Computed values

We ran HSE06 on r²SCAN+rVV10 geometries on a free-standing (110) film of 6 cation layers cut from tetragonal (P42/nmc) HfO2 (indexed on a 3.6 × 3.6 × 5.2 Å cell, with 1 NH3 taken up on each face per 26 Å² cell) (remark: not checked against measurements; the film left that phase as it relaxed, and what it became depends on the search; the bare film was held to its symmetry) and found that its ΔE per adsorbed NH3 with respect to the clean film (negative when adsorption is favored) is -2.509 eV.
When a Pca2_1 Hf0.5Zr0.5O2 (011) slab in vacuum (8 cation layers) (polar axis c, Hf and Zr in alternate planes, with 1 HF taken up on each face per 37 Å² cell) is calculated with r²SCAN on r²SCAN+rVV10 geometries (remark: not checked against measurements; includes the effect of the field from its faces' net charge; it may have no barrier to the lower form; rough, as the bare film leaves this phase; only metastable), the ΔE per adsorbed HF with respect to the clean film (negative when adsorption is favored) is -1.661 eV.
When a Pca2_1 ZrO2 (001) slab in vacuum (12 cation layers) (polar axis c, with 1 × (F⁻ added on the positive face and O replaced by F on the negative face) per 27 Å² cell) is calculated with LDA on r²SCAN+rVV10 geometries (remark: not checked against measurements; rough, as the bare film leaves this phase), the total-energy change from the pristine slab per charge pair introduced at the surfaces, with HF as reactant and H2O as product (negative = exothermic) is -1.768 eV.